First-principles data

* surface-hydroxylated alpha-Al2O3(0001) with bridged OH groups at an areal density of 15.3 nm⁻², ordered monolayer of the aminosilane C14H16F17NSi (O-H* + R-SiMe2(NMe2) → O-SiMe2R* + HNMe2, R = 1H,1H,2H,2H-perfluorodecyl), grafting density 2.56 molecules/nm², 2 per simulation cell: rev-vdW-DF2 (remark: this kind of calculation missed its lab check; such tilts were far too large) mean tilt of the tails from the surface normal 44.5 degrees
* bare anatase TiO2(101), ordered monolayer of the phosphonic acid C10H6F17O3P (R-PO(OH)2 → RPO3H* + H*, R = 1H,1H,2H,2H-perfluorodecyl, H* on a surface anion), 2.07 molecules per nm², 2 per cell: rev-vdW-DF2 (remark: this kind of calculation missed its lab check; such tilts were far too large) mean tilt of the tails from the surface normal 59.5 degrees